First-principles data

sublimation In2(C2H6NO)2(Me)4(s) → In2(C2H6NO)2(Me)4(g) (C2H6NO has SMILES CN(C)[O-]), molecular solid, space group: P21/c, formula units per primitive cell: 2, packing: hypothetical, from the Ga analog by PBE0-D4//rev-vdW-DF2 (remark: the same calculation in rev-vdW-DF2 missed its lab check on differences between like compounds; the real compound may be bridged, and far less volatile) → static-lattice sublimation energy 100.9 kJ/mol, enthalpy of sublimation at 298 K 96.0 kJ/mol, D4 dispersion correction to the static sublimation energy 102.0 kJ/mol
amorphous SiO2 network, one Ar atom, at the bottleneck of one simulation cell, within a ring of 7 Si and 7 O, centered 2.2 Å from the nearest atom of the unperturbed glass, shortest contact Ar···O 2.57 Å by r2SCAN+rVV10 (remark: a learned potential made the glass) → jump distance 4.2 Å, Δr_max of the glass atoms (initial to final state of the jump) 0.2 Å, diffusion barrier of that individual hop from its less stable site, with coarser settings 0.96 eV, migration energy Em for that individual jump from its deeper side, computed with coarser settings 1.36 eV
monoclinic ZrO2, C substituting for O (C_O), charge -1, spin 1/2, on the O site with 4 Zr at a mean 2.21 Å, about C1 symmetry, nucleus: Zr with 6 O at 2.05 to 2.31 Å and 1 C at 2.28 Å, 2.28 Å from the atom with the most spin by PBEsol on HSE06 geometries (remark: this charge is never the stable one; the isotropic part is numerically unsure by about 3 MHz; the isotropic part lacks core polarization) → ⁹¹Zr isotropic hyperfine coupling constant -64.4 MHz
free-standing (110) film of 11 cation layers cut from zinc blende (F-43m) GaN, bare slab, Miller indices for a 4.5 × 4.5 × 4.5 Å cell by r2SCAN on r2SCAN+rVV10 geometries (remark: not checked against measurements) → surface energy γ (mean of both faces) 2.0 J/m², E − E_bulk(wurtzite, P63mc) 343.6 meV per cation, energy of the crystal that it was cut from relative to the bulk wurtzite (P63mc) phase 13.8 meV per cation, size of the vacuum-level shift from one face to the other 0.00 eV
amorphous indium gallium zinc oxide with an atomic ratio of In:Ga:Zn = 1:3:2, Ga atom (neighbours O at 1.83, 1.84 and 1.89 Å; nearest metal Ga at 2.92 Å; 1.68 Å from the defect) with the most spin in its sphere at an O vacancy (charge +1; the missing O was bonded to 2 Ga and 1 Zn; nearest metals Ga at 1.7 Å, Ga at 1.7 Å, Zn at 2.6 Å, Ga at 3.3 Å and Zn at 3.5 Å) by HSE06 on r2SCAN geometries (remark: not checked against measurements; a learned potential made the glass; this method's Ga and In couplings were 30 to 70% too small in two measured radicals; the isotropic part lacks core polarization; this form is never the stable one in HSE06) → ⁶⁹Ga isotropic hyperfine coupling constant 2058 MHz, smallest-magnitude principal component of the ⁶⁹Ga HFC tensor 1979 MHz, principal value of A(⁶⁹Ga) with the second-largest magnitude 1982 MHz, gallium-69 principal hyperfine parameter A of largest magnitude 2213 MHz
amorphous indium gallium zinc oxide with an atomic ratio of In:Ga:Zn = 3:1:1, O atom (bonded to 2 In, 1 Ga and 1 Zn; to 2 In and 1 Ga without the defect; 3.25 Å from the defect) at interstitial H (charge -1; as a hydroxyl; nearest metals In at 2.7 Å, In at 2.7 Å, In at 2.9 Å, In at 3.0 Å and Ga at 3.0 Å) by LAK on r2SCAN geometries (remark: such values missed their lab check; a learned potential made the glass; metals trap two of the electrons, and in HSE06 such forms are almost never as stable as charge +1) → ¹⁷O C_Q 3.40 MHz
H-terminated Si(110) except at the reaction site, reaction Si2H6(g) → Si2H5* + H* (dissociative adsorption; Si2H5 goes to the Ge atom and H to the Si atom) at two bonded surface atoms (bare Si and bare Ge), in-plane supercell area 1.25 nm² by transition-state theory on rev-vdW-DF2//r2SCAN+rVV10 (remark: r2SCAN+rVV10 missed its lab check on barriers) → common logarithm of the barrier-crossing frequency per free site, in s⁻¹, from the gas at 1 Torr and 400 °C 1.0, common logarithm of the barrier-crossing frequency per free site, in s⁻¹, from the gas at 1 Torr and 600 °C 1.2, common logarithm of the barrier-crossing frequency per free site, in s⁻¹, from the gas at 1 Torr and 800 °C 1.3, common logarithm of the barrier-crossing frequency per free site, in s⁻¹, from the gas at 1 Torr and 1000 °C 1.5, base-10 logarithm of the rate constant (s⁻¹) at 400 °C, with the adsorbed state as the initial state 9.0, base-10 logarithm of the rate constant (s⁻¹) at 600 °C, with the adsorbed state as the initial state 9.7
O adatom on Mo(110) already carrying 2.7 N(CH3)2 species/nm², slab cell with a surface area of 1.12 nm² by optB88-vdW//rev-vdW-DF2 (remark: the same calculation in rev-vdW-DF2 missed its lab check on clean surfaces) → formation energy w.r.t. H2O(g) + H2(g) -1.96 eV, coverage-induced change in adsorption energy from the clean surface (positive if weaker) -0.05 eV
rutile TiO2 [P42/mnm], Ga on Ti's site, charge 0, spin 1/2, about C1 symmetry by HSE06 → sum of Ga atomic spin populations -0.01 electrons, sum of O atomic spin populations 1.06 electrons, sum of Ti atomic spin populations -0.05 electrons
gas-phase F-loss channel [SeF2]⁺ → [SeF]⁺ + F by ωB97M-V//ωB97X-D3(BJ) (remark: not checked against measurements) → D(0 K) 3.50 eV
O-site N in amorphous In-Zn mixed oxide ([In]:[Zn] = 1:3), O site, host d(O–Zn) = 1.95, 1.98, 2.01 Å and d(O–In) = 2.22 Å, EF = E_CBM, μ = ½E(N2) and ½E(O2) by HSE06 (remark: a learned potential made the glass; not checked against measurements, and a related check on crystals missed; one site in one model) → E_form, charge state +1 5.73 eV, E_form, charge state -1 3.66 eV
Si(100)-(2×1), with one H on each dimer atom, etch step (*Si)2(*SiH)SiH + HCl(g) → (*Si)(*SiH)SiHCl + *SiH (HCl breaking the Si-Si back bond), 1.18 nm² cell by rev-vdW-DF2//r2SCAN+rVV10 (remark: not checked against measurements) → adsorption energy of the unreacted molecule (negative = exothermic) -0.17 eV, ΔE from the separated reactants to the product -0.19 eV
Zr(NH2)⁺ + F + 2e⁻ channel in electron ionization of gaseous ZrF(NH2) by ωB97M-V//ωB97X-D3(BJ) (remark: not checked against measurements; a ground state's spin is unsure) → Eth (thermochemical, 0 K) 12.65 eV
4H-SiC [P63mc], Hf on Si's site, 4H polytype, quasi-cubic (k) Si site, neutral, 1e20 defects/cm³ by HSE06 (partly with r2SCAN force constants) + T-matrix and Boltzmann transport (remark: the same calculation in r2SCAN missed its lab check; from a small supercell, whose images affect the defect strongly) → average phonon-defect scattering rate at 2 THz 5.6 ns⁻¹, average phonon-defect scattering rate at 3 THz 350 ns⁻¹, average phonon-defect scattering rate at 4 THz 460 ns⁻¹, average phonon-defect scattering rate at 6 THz 80 ns⁻¹, average phonon-defect scattering rate at 8 THz 78 ns⁻¹, average phonon-defect scattering rate at 12 THz 76 ns⁻¹
Ru(0001) with an adatom, reaction RuCl2(PMe3)* + PMe3(g) → RuCl2(PMe3)2* at the added Ru atom (originally bonded to 3 Ru), 1.57 nm² cell by rev-vdW-DF2//r2SCAN+rVV10 (remark: not checked against measurements; a state may be metastable; its electronic state is in doubt) → reaction energy ΔE for taking up the ligand -1.72 eV
amorphous indium gallium zinc oxide with an atomic ratio of In:Ga:Zn = 2:2:1, O atom (bonded to 1 In, 2 Ga and 1 Zn at 1.88 to 2.34 Å), pristine structure from quench run 3 by HSE06 on r2SCAN geometries (remark: such values missed their lab check; a learned potential made the glass) → ¹⁷O C_Q 3.82 MHz
monoclinic P21/c Hf0.5Zr0.5O2 co-doped with Y (6.25%) and Ta (6.25%) on the cation sublattice, -2% biaxial strain relative to the polar phase's (001) plane, lowest-energy orientation for this phase, one Hf14Zr14Y2Ta2O64 SQS cell by r2SCAN+rVV10 → mass per unit volume 8.199 g/cm3, effective polar phonon frequency 361 cm⁻¹
gaseous IrOF3⁺, doublet, cation of: trifluorooxoiridium by ωB97X-D3(BJ) → maximum Hirshfeld spin population ρs(F) 0.05
low-k organosilicate glass (SiCOH) with a 1:1 CH3:Si ratio (Si22C22O33H66 supercell), reaction Si-CH3 + H2O → Si-OH + CH4 of one molecule with one Si-CH3 bond, at a typical Si–C linkage of 1.84 Å, target Si bonded to 3 O and 1 C, leaving C to 3 H and 1 Si, with Si–C–X angles of 111°, 111° and 111° by r2SCAN on r2SCAN+rVV10 geometries (remark: barely checked against measurements; the glass is a bond-switching model; probably about 0.2 eV too low, to judge by coupled cluster on molecules) → barrier height ΔE‡ relative to the infinitely separated molecule and glass 1.94 eV, ΔE‡ relative to the molecule's lowest minimum beside the bond 2.35 eV
aqueous cleavage of the Al-O bond of [Al(OH)3-OSi(OH)3]⁻ (a cluster model of a silicate of Al) by H2O2 (keeping its O-O bond), 3 additional explicit waters, etchant concentration 1 mol/L, via initial coordination of the entering group to the metal by ωB97M-V/C-PCM//B3LYP-D4 (remark: this method missed its lab check; the metal has fewer neighbors than in many solids, so may react far more easily than its film; the metal may hold too few waters; ωB97M-V's barriers on metals are below measured ones; forms with a further bridge, which can be much lower, were left out) → Gibbs free energy barrier at 25 °C (largest rise from the reactants or any preceding minimum) 86.7 kJ/mol, log10(k_Eyring/s⁻¹) per bond at 25 °C with 1 mol/L etchant -2.4
NbSi2 [P6222], W on Nb's site by r2SCAN → relaxation volume V_rel calculated with a supercell of 243 lattice sites -4.1 Å3, minimum interatomic distance between the defect atom and Si 2.59 Å, Bader net charge of the tungsten atom forming the defect 0.21 e
amorphous InGaZnO4 quenched at 270 K/ps, O atom (bonded to 2 In, 1 Ga and 1 Zn; 2.79 Å from the defect) at an O vacancy (charge 0; the missing O was bonded to 1 In, 1 Ga and 1 Zn; nearest metals Ga at 1.6 Å, In at 2.4 Å, Zn at 2.5 Å, Zn at 2.8 Å and In at 3.0 Å) by r2SCAN (remark: not checked against measurements; a learned potential made the glass; it may ionize in a larger cell; with the core hole its sign may differ) → initial-state contribution to the O 1s binding energy shift from the average over O atoms in the defect-free film 0.41 eV, ΔEB(O 1s, initial state) with respect to the same site in the defect-free cell -0.02 eV
β-Si3N4 (0001) facet functionalized with NH2 at 6.0/nm² and NH at 6.0/nm², surface N atom (bonded to 2 H and Si, and to Hf of the adsorbate; donating an H bond to N; level with the adsorbate-free surface's top heavy atom; one of 3 alike) beside the adsorbed product of the step N-H* + HfI4 → N-HfI3* + HI, coverage 0.67 × 10¹⁴ cm⁻² by HSE06 ΔSCF on r2SCAN+rVV10 geometries (remark: its lab check passed, but had no case like this; the product may have lower forms) → nitrogen 1s ionisation energy referred to the adsorbate-free surface's vacuum level after calibration against a single measured line 402.22 eV, N 1s binding energy shift relative to the substrate peak 1.78 eV
Pt [Fm-3m], suspended 1.72 nm diameter [110]-oriented nanowire, 43 atoms per period by RPBE on rescaled PBEsol geometries → Fermi-level DOS per atom 2.03 states/(eV atom)
3R-MoS2 [R3m], C on S's site, on the 3a site with 3 Mo neighbours at a mean 2.40 Å by HSE06 → zero-phonon line for electron capture in charge state 0 0.70 eV, lattice relaxation energy for electron capture by the 0 charge state 0.19 eV, average phonon energy ⟨ħω⟩ for electron trapping at a defect of charge 0 53 meV, lower bound on the Huang–Rhys factor S for electron capture in charge state 0 3.5, classical CC-diagram barrier to nonradiative electron trapping by a defect of charge 0 0.35 eV, emission peak energy for radiative electron capture in charge state 0 0.51 eV
amorphous indium gallium zinc oxide with an atomic ratio of In:Ga:Zn = 2:1:2, O atom (bonded to 1 In, 1 Ga and 2 Zn; 3.92 Å from the defect) at interstitial H (charge -1; as a hydroxyl; nearest metals Ga at 2.4 Å, Zn at 2.4 Å, Zn at 2.6 Å, Zn at 2.7 Å and Zn at 2.9 Å) by HSE06 on r2SCAN geometries (remark: such values missed their lab check; a learned potential made the glass; metals trap two of the electrons, and in HSE06 such forms are almost never as stable as charge +1; includes a lasting rearrangement of the glass) → ¹⁷O C_Q 2.14 MHz
the gas-phase protolysis MoCl4 + HI → MoCl3I + HCl by ωB97M-V//ωB97X-D3(BJ) (remark: this method missed its lab check on transition metals' reaction enthalpies) → 298 K reaction enthalpy -4.1 kJ/mol, ΔGr at 1 bar and 100 °C -6.3 kJ/mol, ΔGr at 1 bar and 200 °C -6.7 kJ/mol, ΔGr at 1 bar and 300 °C -7.1 kJ/mol, ΔGr at 1 bar and 400 °C -7.4 kJ/mol
the reaction H2O* + O* → 2 OH* on N/Ti-terminated TiN(100) by rev-vdW-DF2 → transition-state O–H bond length for the bond being broken 1.20 Å, length of the forming H-O bond in the transition state 1.26 Å, imaginary frequency of the transition state (magnitude, rigid slab) 641 cm⁻¹, q_ads(TS), net Bader charge -1.07 e
lone K atom on free-standing defective graphene with a two-atom vacancy by rev-vdW-DF2 on r2SCAN+rVV10 geometries (remark: the same calculation in r2SCAN+rVV10 missed its lab check) → binding energy at the most stable site, relative to the free atom (positive = bound) 2.17 eV, transition-state energy for penetration relative to the free atom 4.97 eV, energy of the most strongly bound site measured from the adatom state on the pristine sheet -0.92 eV, ETS for penetration vs. adatom on the pristine sheet 6.21 eV
unsupported 6-cation-layer slab model of the (0001) surface of α-Al2O3 (corundum, R-3c), bare slab, Miller indices for a 4.8 × 4.8 × 13.0 Å cell by r2SCAN+rVV10 (remark: not checked against measurements) → surface energy γ (mean of both faces) 2.1 J/m², energy relative to the bulk α (corundum, R-3c) phase 436.9 meV per cation, size of the vacuum-level shift from one face to the other 0.01 eV
a shorted capacitor of polar (Pca21) Hf0.5Zr0.5O2 (001) between Mo(110) electrodes, 8 cation planes thick, ordered alloy, bcc Mo strained to fit the film, abrupt single-domain model, polarization counted from cubic fluorite, with Nb in place of all the outermost cations and 1/2 O added for each outermost cation at its top interface, polarized away from the top interface by r2SCAN+rVV10 (remark: not checked against measurements) → polarisation along the film normal at mid-thickness as a proportion of its bulk value 89 %
the reaction Al(C2H5)3Cl* → Al(C2H5)3* + Cl* on Al-terminated Al3Ta(110) by RPBE//rev-vdW-DF2 (remark: this method puts whole depositions too far uphill) → reaction energy for separately adsorbed reactants and products 0.09 eV